Simulation summary

* ScAu<sub>2</sub>Al<sub>2</sub> (I4/mmm): DFT-r2SCAN R(450 nm) 56 %, R(550 nm) 54 %, R(633 nm) 54 %, R(650 nm) 54 %
* Pd3Zn (Pmmn): DFT-r2SCAN R(450 nm) 55 %, R(550 nm) 60 %, R(633 nm) 62 %, R(650 nm) 62 %
* SrAgGe (P-6m2): DFT-r2SCAN R(450 nm) 48 %, R(550 nm) 43 %, R(633 nm) 53 %, R(650 nm) 52 %
* YGa<sub>4</sub>Al (Pmma): DFT-r2SCAN R(450 nm) 76 %, R(550 nm) 77 %, R(633 nm) 76 %, R(650 nm) 76 %
* HfZrAg<sub>4</sub> (P4/mmm): DFT-r2SCAN R(450 nm) 50 %, R(550 nm) 54 %, R(633 nm) 55 %, R(650 nm) 55 %
* Cu<sub>6</sub>MgO<sub>8</sub> (Fm-3m): DFT-r2SCAN R(450 nm) 26 %, R(550 nm) 29 %, R(633 nm) 27 %, R(650 nm) 26 %
* Nb2MoSb (Ama2): DFT-r2SCAN R(450 nm) 56 %, R(550 nm) 62 %, R(633 nm) 61 %, R(650 nm) 61 %
* Sc<sub>4</sub>IrAg<sub>3</sub> (R-3m): DFT-r2SCAN R(450 nm) 32 %, R(550 nm) 39 %, R(633 nm) 49 %, R(650 nm) 51 %
* LaScC (Pmmn): r²SCAN+rVV10 R(450 nm) 40 %, R(550 nm) 42 %, R(633 nm) 40 %, R(650 nm) 40 %
* SrAgP (P-6m2): DFT-r2SCAN R(450 nm) 45 %, R(550 nm) 41 %, R(633 nm) 35 %, R(650 nm) 34 %
* TiFe<sub>3</sub>Rh<sub>4</sub> (P4/mmm): DFT-r2SCAN R(450 nm) 62 %, R(550 nm) 63 %, R(633 nm) 60 %, R(650 nm) 59 %
* LaAuGa<sub>4</sub> (P2<sub>1</sub>/m): DFT-r2SCAN R(450 nm) 61 %, R(550 nm) 65 %, R(633 nm) 66 %, R(650 nm) 66 %